Simulation summary

Q: What does GGA-PBE give for Mg2GeSiN4 in Pc?
A: The lattice constant a is 5.125 Å, the lattice constant b is 6.583 Å and the lattice constant c is 5.421 Å.

Q: What does MACE-MPA-0 (machine-learned potential) give for ordered PdTe0.5Se1.5 in P21, No. 4?
A: The bulk modulus is 62 GPa.

Task: estimate the MACE-MPA-0 (machine-learned potential) result for Bi2CsKO6 in Fm-3m, No. 225.
Answer: elastic Debye temperature 331.8 K

Q: What does GGA-PBE give for a (100) slab of AgCaGeY in C2/m, No. 12 (16.6 Å thin film)?
A: The density of states within about 0.2 eV of the Fermi level is 0.630 states/eV per atom.

Q: What does WC give for BPt2 in P63/mmc, No. 194?
A: The density of states within about 0.4 eV of the Fermi level is 0.516 states/eV per atom.

Task: estimate the optB88-vdW result for a (100) slab of AlAs2Ga2Sb in I-4m2, No. 119 (8.2 Å thin film) (remark: doubtful: it includes the strain energy of another functional's geometry).
Answer: surface energy 0.68 J/m2

Q: What does r²SCAN+D3(BJ) give for ordered In0.5Ga0.5S in P63mc, No. 186?
A: The volume is 23.9 Å³/atom.

Task: estimate the r²SCAN result for a neutral Si vacancy in ThSi2 in I41/amd (30-atom cell).
Answer: density of states within about 0.4 eV of the Fermi level 0.623 states/eV per atom